{"formula": "amorphous GeAsSe (atomic ratio Ge:As:Se = 32:28:40)", "xc": "r²SCAN with HSE06's shift", "remark": "a learned potential made the glass", "n (λ = 1550 nm)": 3.203}